- CuTi2O10P2 [No. 14]: HSE06 (remark: with a line 87% as strong at 1058 cm⁻¹) HSE06 frequency of the most intense IR mode 712 cm-1
- RhBiTe [No. 198]: phonons at Γ and the response to a field (r2SCAN) static dielectric constant used in AMSET 41.4, effective polar phonon energy 20 meV